clean Mo(110), S atom (bonded to 4 Mo of the surface) of adsorbed atomic S, coverage 0.89 per nm² by RPBE ΔSCF on r2SCAN+rVV10 geometries → core-level S 2p3/2 binding energy (from the Fermi level, calibrated to one measured line) 161.71 eV
zinc-blende ZnS(110), with one H2S for each top Zn, a third of them split into SH and H, surface S atom (bonded to H and Zn, and to Hf of the adsorbate; accepting an H bond from S, donating an H bond to S; level with the adsorbate-free surface's top heavy atom) beside reacted HfCl4 (turned into Cl4H2HfS (with H2S from the slab, on S and Zn)), coverage 0.82 per nm² by HSE06 ΔSCF on r2SCAN+rVV10 geometries (remark: its lab check passed, but had no case like this; the surface is metastable, as it has a lower form; other products may be lower) → core-level S 2p3/2 binding energy (from the vacuum level of the adsorbate-free surface, calibrated to one measured line) 167.16 eV, core-level S 2p3/2 binding-energy shift (relative to the substrate's own line) 0.80 eV
Si0.75Ge0.25(001) channel strained to Si with HfO2/SiO2 as gate dielectric, added S atom (bonded to 1 Si at 2.03 Å; 1.8 Å into the amorphous SiO2 from the Si0.75Ge0.25/SiO2 interface at the channel's lower face) at a Si dangling bond (backed by two Ge and one O) with added S (charge -1; 0.9 Å into the amorphous SiO2 from the Si0.75Ge0.25/SiO2 interface at the channel's lower face) in a stack by HSE06 ΔSCF (remark: atoms' shifts narrowly missed their lab check; one small model of the interface; the alloy is an ordered stand-in) → core-level S 2p3/2 binding energy (from the valence band maximum of Si0.75Ge0.25, calibrated to one measured line) 159.69 eV